Calculated properties

Crystal & Symmetry & Case & Method & Remark & Result \\
\hline
isolated system of one neutral boron atom and one neutral tin atom & - & lowest electronic state found, relative to the separate atoms & scalar-relativistic CCSD(T) & not checked against measurements & energy relative to the separated atoms at R = 0.125 Å 11358.5 eV; energy relative to the separated atoms at R = 0.15 Å 8280.3 eV; energy relative to the separated atoms at R = 0.2 Å 4884.4 eV; energy relative to the separated atoms at R = 0.25 Å 3074.1 eV; energy relative to the separated atoms at R = 0.3 Å 2019.9 eV; energy relative to the separated atoms at R = 0.35 Å 1387.2 eV \\
α-quartz SiO2 & P3221 & F on O's site next to P on Si's site, charge -1, spin 1/2, about C1 symmetry, nucleus: F with 1 Si at 1.69 Å, part of the defect, 2.64 Å from the atom with the most spin & HSE06 & this charge is never the stable one; in a test radical the isotropic part was over 25% off the all-electron value & principal fluorine-19 hyperfine coupling closest to zero 81.3 MHz; intermediate-magnitude principal value of the ¹⁹F hyperfine tensor 88.4 MHz; principal value of A(¹⁹F) with the largest magnitude 282 MHz; A$_{FC}$^core(¹⁹F) -39.7 MHz \\
monoclinic (P21/c) ZrO2 with Gd on 6.25% of the cation sites, Ti on 3.12% of the cation sites and compensating vacancies on 1.56% of the O sites & - & stress-free, one quasi-random Zr29Gd2TiO63 cell & PBEsol & not checked against measurements & pseudocubic lattice parameter, shortest axis 5.158 Å; intermediate edge length of the pseudocubic cell 5.217 Å; pseudocubic long-axis length 5.304 Å \\
adsorbate-free α-Al$_{2}$O$_{3}$(0001) & - & reaction Al(hfac)2* + Hhfac(g) → Al(hfac)3* + H* (on O) at a top Al atom (originally bonded to 3 O), 1.37 nm² cell & HSE06-D3(BJ)//r2SCAN+rVV10 & not checked against measurements; a state may be metastable; crowded by its periodic images & ligand uptake energy (negative = exothermic) -2.26 eV \\